First-principles data

compound	case	theory	remark	result
near-interface V_Ge in a SiO2/Si0.5Ge0.5(001) stack (Si0.5Ge0.5 strained to the Si lattice)	4.9 Å into the Si0.5Ge0.5 from interface 2, site bonded to 2 Ge and 2 Si, Fermi level set to the Si0.5Ge0.5 valence-band maximum, relative to Ge	HSE06	one site in one model; not converged with the cell's size; not checked against measurements	defect formation energy in charge state +1 3.52 eV; defect formation energy in charge state -1 3.45 eV
interstitial Ga near the interface of amorphous SiO2 on amorphous InGaZnO4 (model 2)	0.9 Å into the amorphous InGaZnO4 from interface 2, bonded to 5 O at charge +3, bonded to 3 O + 1 Si at charge +1, Fermi level at the VBM of amorphous InGaZnO4, against α-Ga	r²SCAN	one site in one model; not converged with the cell's size; an unsure charge correction; not checked against measurements	defect formation energy in charge state +3 -5.52 eV
one F atom replacing one O atom in a-InGaZnO4 at a reduced density of 5.53 g/cm³	nearest neighbors of the original O atom: Zn (1.82 Å), Ga (1.90 Å), In (2.21 Å), In (2.49 Å), E_F = E_C, vs. ½F2 and ½O2	HSE06	a learned potential made the glass; not checked against measurements; one site in one model	formation energy in charge state +1 -0.04 eV
O adatom on Ir(111) precovered with 3.9 CO per nm²	slab area 1.03 × 10⁻¹⁴ cm² per cell	rev-vdW-DF2	this method missed its lab check on clean surfaces	formation energy w.r.t. H2O(g) + H2(g) 0.45 eV; change in adsorbate binding energy from the clean surface (positive = weakened, negative = strengthened) 0.01 eV
carbon interstitial (C_i) in the vicinity of the SiO2–4H-SiC(1-100) interface	2.4 Å into the 4H-SiC from interface 1, bonded to 1 C + 2 Si at charge +2, bonded to 1 C + 3 Si at charge -2, Fermi level at the VBM of 4H-SiC, against graphite	r²SCAN	one site in one model; its depth differs with its charge; not checked against measurements	defect formation energy in charge state +2 4.24 eV; defect formation energy in charge state +1 4.71 eV; defect formation energy in charge state -1 7.85 eV; defect formation energy in charge state -2 10.33 eV
substitutional N on an O site near the amorphous HfO2/amorphous InGa3Zn2O8 interface	0.6 Å into the amorphous InGa3Zn2O8 from interface 1, at a site bonded to 1 Ga + 1 Hf + 1 Zn, Fermi level at the VBM of amorphous InGa3Zn2O8, against N2 molecules and O2 molecules	HISS	one site in one model; includes a wider rearrangement of the stack; not converged with the cell's size; not checked against measurements	defect formation energy in charge state +4 -7.68 eV; defect formation energy in charge state +3 -5.09 eV; defect formation energy in charge state +2 -2.17 eV; defect formation energy in charge state +1 1.18 eV
As-on-Ga substitution close to the HfO2/GaAs(110) heterointerface	1.1 Å into the GaAs from interface 2, the lower (110) face of GaAs against HfO2, at a site bonded to 3 As + 1 O, Fermi level at the VBM of GaAs, against grey As and α-Ga	r²SCAN	one site in one model; not checked against measurements	defect formation energy in charge state +2 2.53 eV; defect formation energy in charge state +1 2.41 eV; defect formation energy in charge state 0 2.07 eV
oxygen interstitial defect in amorphous In-Ga-Zn oxide of metal composition In:Ga:Zn = 10:1:1	site stable as a peroxide at charge 0, O coordinated by In (2.12 Å) and Ga (2.15 Å), its partner O by In (2.17 Å) and In (2.18 Å), with E_F at the CBM and the chemical potential taken from ½O2	HSE06 (relaxed in HSE06)	a learned potential made the glass; not checked against measurements, and a related check on crystals missed; one site in one model; includes a lasting rearrangement of the glass	formation energy in charge state -2 -0.64 eV